Ge on Al's site next to Li on Al's site in wurtzite AlN (P63mc) (charge 0, spin 1/2, about Cs symmetry, nucleus: N with 4 Al at 1.89 to 1.90 Å, 2.88 Å from the atom with the most spin) was studied in PBEsol on HSE06 geometries, where its isotropic ¹⁴N hyperfine coupling a equals 2.34 MHz, its axial ¹⁴N hyperfine coupling b (A∥ = a + 2b) equals 2.70 MHz, its quadrupole coupling eQVzz/h of ¹⁴N equals 0.23 MHz and its net spin on the atom (in its Voronoi cell) equals 0.051 electrons.